We ran rev-vdW-DF2 on the reaction Co(CH3CH(CH2)CH3)(tmeda)Cl* → Co(CH3C(CH2)CH3)(tmeda)Cl* + H* on Al/Co-terminated CoAl(110) (tmeda: tetramethylethylenediamine) (remark: this method puts whole depositions too far uphill; a bond is so stretched that an adsorbate may be little more than its pieces) and found that its ΔE_rxn (species adsorbed separately) is -0.21 eV. We ran LC-ωPBE-D3(BJ)/SMD//B3LYP-D4 with no outer waters on the aqueous conversion of [Sb(C2H4NO2)2(OH)(H2O)] (distorted pentagonal pyramidal, singlet, ligand bound by 2 amine N and 2 carboxyl O) to [Sb(C2H4NO2)2(OH)] (square pyramidal, singlet, ligand bound by 2 amine N and 2 carboxyl O) (balanced by liquid water; ligand, in any protonation state: glycinate) (remark: not checked against measurements) and found that its standard free energy change ΔG° at 25 °C is -10.0 kJ mol⁻¹. When MoSSe bilayer halfway between AbA BcB and AbA CaC stacking, lower layer Se-Mo-S and upper layer S-Mo-Se from the bottom (with -2% biaxial strain applied, stacking notation starts at the bottom, capitals mark anions) is calculated with HSE06-D3(BJ) on r²SCAN+rVV10 geometries (remark: not checked against measurements; sensitive to the layer spacing, which this method didn't relax), the relative stacking energy (AbA BcB set to zero) is 26.04 meV per unit cell. We ran r2SCAN on sphalerite-type GaN with Mg and Sn occupying 16.7% and 16.7% of the cation sublattice, respectively (fully relaxed, single Ga32Mg8Sn8N48 SQS) (remark: not checked against measurements) and found that its relative energy (wurtzite phase = 0) is 3.9 meV per formula unit. We ran r2SCAN on Ni solute at the coincidence interface between Ru(0001) and Ti(0001) (one impurity atom per 1.01 nm², near-coincidence match of 16:13 surface cells, in-plane rotation 13.9°, misfit accommodated by straining the titanium 2.2% and 2.2%) (remark: not checked against measurements; an idealized interface, with no sites tried inside the Ti; the conductor would break within itself first) and found that its solute free-surface segregation energy, Ru fracture surface vs bulk Ru substitutional site (negative if favourable) is -0.45 eV. When Al(CH3)2 adsorbed on Al-terminated RuAl(100) precovered with 2.5 acac per nm² (1.61 nm² cell, acac: acetylacetonate) is calculated with rev-vdW-DF2, the net Bader charge of the adsorbate is 0.56 e, the adsorbate-induced work function change is 0.03 eV and the ω_max of the adsorbate (harmonic) is 3006 cm-1. We ran optB88-vdW//rev-vdW-DF2 on the reaction Al(CH3CH(CH2)CH3)2(MeCp)* → Al(CH3CH(CH2)CH3)2* + (MeCp)* on Al-terminated D023-ZrAl3(110) (remark: this method puts whole depositions too far uphill) and found that its ΔE_rxn (species adsorbed separately) is -0.67 eV. When an N atom (in C4H12N2Ti; bonded to 2 C and Ti, and to Ir of the surface) of the adsorbed product of the step Ti(NMe2)3* → Ti(NMe2)2* + NMe2* (earlier: Ti(NMe2)4 dissociates at its bond to NMe2) on bare Ir(111) (coverage 0.98 per nm²) is calculated with PBEsol ΔSCF on r²SCAN+rVV10 geometries (remark: not checked against measurements; the product may have lower forms), the N 1s binding energy shift with respect to N bound to 2 C and one Ti in gas-phase TDMAT (work function of the adsorbate-free surface added) is 1.33 eV.